DFT results

formula  space group  case  theory  average volume per atom [A^3/atom]
AuBiS2  #166  (0001) biaxial strain, ε = -0.75%  WC  28